Simulation summary

compound  case  functional  remark  result
charge-compensated Gd/Ti co-doped polar orthorhombic Hf0.5Zr0.5O2 (Pca2_1) with Gd on 6.25% and Ti on 3.12% of cation sites and vacancies on 1.56% of O sites  stress-free, Zr15Hf14Gd2TiO63 SQS supercell, one configuration  PBEsol  not checked against measurements; uncertain, as one strain is very soft  Hill-averaged bulk modulus 207 GPa; Hill shear modulus, GH 96 GPa
silicon (100)-(2×1) surface whose dimers each carry one NH2 and one H, with NH2 always on the same side of the row  etch step (*Si)2(*SiH)Si(NH2) + HBr(g) → (*Si)2SiBr(NH2) + *SiH2 (HBr breaking the Si-Si dimer bond), periodic slab with a lateral area of 1.18 nm²  r²SCAN+rVV10  this method missed its lab check on barriers; a higher saddle may lie on the way; a proton is already shared or passed in the adsorbed state  Ea (from the adsorbed state) 1.42 eV
the gas-phase protolysis TaI5 + H2O2 → Ta(OOH)I4 + HI  -  PBE0-D3(BJ)//ωB97X-D3(BJ)  the same calculation in ωB97M-V missed its lab check on transition metals' reaction enthalpies  ΔH_rxn at 298 K -23.1 kJ mol⁻¹
antipolar o-Hf0.5Zr0.5O2 (Pbca) with 3.12% of cation sites occupied by Al and 3.12% by P  stress-free, Hf15Zr15AlPO64 SQS supercell, one configuration  r²SCAN+rVV10  -  effective CN of Al 5.6; mean bond distance of Al to its bonded neighbours 1.970 Å; effective CN of Hf 6.7; mean bond distance of Hf to its bonded neighbours 2.128 Å; effective CN of Zr 6.7; mean bond distance of Zr to its bonded neighbours 2.141 Å
Se vacancy with one F atom added, near the a-Al2O3/ML-WSe2 interface  1.6 Å from interface 1 in monolayer WSe2  HSE06+D3(BJ)  one site in one model; includes a wider rearrangement of the stack; this method missed its lab check  (+1/-1) charge transition level above the VBM of monolayer WSe2 0.29 eV; (-1/-2) charge transition level above the VBM of monolayer WSe2 1.44 eV
amorphous Ga-Zn oxide (Ga:Zn = 1:2)  H atom (neighbours Zn at 1.62 Å (which has 3 O), Zn at 1.82 Å (4 O); nearest O at 2.60 and 2.67 Å) at an O vacancy holding one H (charge -1; as H on metal; the missing O was bonded to 4 Zn; nearest metals Zn at 1.8 Å, Zn at 1.8 Å, Zn at 2.0 Å, Zn at 2.2 Å and Ga at 3.1 Å)  LAK on r²SCAN geometries  such values missed their lab check, which had only other elements; a learned potential made the glass; it may ionize in a larger cell; metals trap two of the electrons, and in HSE06 such forms are almost never as stable as charge +1  NQCC C_Q for ²H 0.069 MHz; electric field gradient asymmetry parameter 0.11
Ruddlesden-Popper Sr5Ti4O13 with 2 Ba for Sr in 2 formula units  lowest arrangement found, stress-free, space group Cc, the ideal Ruddlesden-Popper cell's axes a ≤ b  PBEsol  not checked against measurements  lattice parameter a 3.912 Å; unit cell parameter b 3.912 Å; unit cell parameter c 35.930 Å; Vf.u. 274.94 Å³; mean metal–anion–metal bridging angle between octahedra 176.7 °
quartz-type germanium dioxide  H_i-V_O pair, charge -1, C2 symmetry, atom: the defect's H, with 1 O as neighbours  r²SCAN  the structure may be metastable in r2SCAN  Einstein frequency along the stiffest axis (all other atoms fixed) 3576 cm-1; second-highest vibrational wavenumber from the single-atom partial Hessian (all other atoms frozen) 1065 cm-1; ν̃_E (softest axis, all other atoms fixed) 401 cm-1